DFT results

Formula  Symmetry  System  Method  Remark  Result
vacancy-compensated Y-doped Hf$_{0.5}$Zr$_{0.5}$O$_2$ in the antipolar Pbca structure, 12.5% Y on cation sites, 3.12% V_O on O sites  -  cell and ions relaxed to zero stress, single Hf$_{14}$Zr$_{14}$Y$_4$O$_{62}$ SQS cell  HSE06 on r²SCAN+rVV10 geometries  not checked against measurements  total energy relative to the ferroelectric orthorhombic phase (Pca21) 0.8 meV per formula unit
monoclinic HfO$_2$  P2$_1$/c, no. 14  ruthenium at the hafnium position (Ru$_{Hf}$), spin-polarized, total moment 1 μB at charge state -1 and 0 μB at charge state -2  DD-r²SCAN  the host also self-traps holes; such values missed their lab check  emission bandwidth at 0 K for hole capture by a center of charge -2 0.53 eV